Simulation summary

Mo2V2O11 in C2, monoclinic by r²SCAN+U -> E_f -2.0 eV per atom
Ni2MgBaO6 (0001) in R-3, rhombohedral, spin-restricted by r²SCAN -> E_surf 1.1 J m-2